DFT results

r2SCAN molecular dynamics run on InGaZnO4 (indium gallium zinc oxide), recoiling O atom, layered, Ga/Zn-ordered structure, axes b < a < c, bonded to 3 In and 1 Zn, 182-atom cell at 0 K, kicked about 3° off [001], 60° from pointing at a bonded neighbour, on a line that passes 1.7 Å from the Zn atom 4.1 Å ahead, one trajectory after a recoil of 14.3 eV (remark: may be off, as a trajectory didn't conserve energy well) finished: displacement of the primary knock-on atom from its lattice site at 2.57 fs = 0.33 Å, displacement of the primary knock-on atom from its lattice site at 4.29 fs = 0.55 Å, displacement of the primary knock-on atom from its lattice site at 6.03 fs = 0.76 Å, displacement of the primary knock-on atom from its lattice site at 8.78 fs = 1.07 Å, displacement of the primary knock-on atom from its lattice site at 12.82 fs = 1.47 Å, displacement of the primary knock-on atom from its lattice site at 18.65 fs = 1.96 Å
r2SCAN molecular dynamics run on AlSb (aluminium antimonide) [F-43m], recoiling Al atom, bonded to 4 Sb, 144-atom cell at 0 K, kicked along [0.27 -0.77 1], 48° from pointing at a bonded neighbour, on a line that passes 1.1 Å from the Al atom 4.2 Å ahead, one trajectory after a recoil of 9.95 eV finished: displacement of the primary knock-on atom from its lattice site at 405.86 fs = 4.59 Å, displacement of the primary knock-on atom from its lattice site at 610.39 fs = 4.92 Å
r2SCAN molecular dynamics run on Sb2Te3 (diantimony tritelluride), recoiling Te atom, tetradymite structure, bonded to 3 Sb, 140-atom cell at 0 K, at r2SCAN+rVV10's lattice, kicked about 3° off the line of one of its bonds, away from that neighbour, 86° from pointing at a bonded neighbour, 122° from the c axis, on a line that passes 1.2 Å from the Te atom 3.7 Å ahead, one trajectory after a recoil of 11.9 eV finished: displacement of the primary knock-on atom from its lattice site at 78.66 fs = 2.54 Å, displacement of the primary knock-on atom from its lattice site at 121.04 fs = 3.04 Å, displacement of the primary knock-on atom from its lattice site at 180.47 fs = 3.51 Å, displacement of the primary knock-on atom from its lattice site at 262.97 fs = 3.98 Å, displacement of the primary knock-on atom from its lattice site at 397.97 fs = 3.89 Å, displacement of the primary knock-on atom from its lattice site at 592.97 fs = 3.36 Å
r2SCAN molecular dynamics run on GaSb (gallium(III) antimonide) [F-43m], recoiling Ga atom, bonded to 4 Sb, 144-atom cell at 0 K, kicked about 3° off [110], 38° from pointing at a bonded neighbour, on a line that passes 0.2 Å from the Ga atom 4.3 Å ahead, one trajectory after a recoil of 8.29 eV finished: displacement of the primary knock-on atom from its lattice site at 5.19 fs = 0.25 Å, displacement of the primary knock-on atom from its lattice site at 7.57 fs = 0.36 Å, displacement of the primary knock-on atom from its lattice site at 12.48 fs = 0.58 Å, displacement of the primary knock-on atom from its lattice site at 17.72 fs = 0.80 Å, displacement of the primary knock-on atom from its lattice site at 26.6 fs = 1.12 Å, displacement of the primary knock-on atom from its lattice site at 39.79 fs = 1.52 Å
r2SCAN molecular dynamics run on GaP (gallium monophosphide) [F-43m], recoiling P atom, bonded to 4 Ga, 144-atom cell at 0 K, kicked along [-0.08 -1 -0.75], 33° from pointing at a bonded neighbour, on a line that passes 0.6 Å from the P atom 3.8 Å ahead, one trajectory after a recoil of 20.6 eV finished: displacement of the primary knock-on atom from its lattice site at 4 fs = 0.45 Å, displacement of the primary knock-on atom from its lattice site at 5.03 fs = 0.56 Å, displacement of the primary knock-on atom from its lattice site at 8.32 fs = 0.89 Å, displacement of the primary knock-on atom from its lattice site at 12.14 fs = 1.21 Å, displacement of the primary knock-on atom from its lattice site at 17.69 fs = 1.60 Å, displacement of the primary knock-on atom from its lattice site at 26.01 fs = 2.17 Å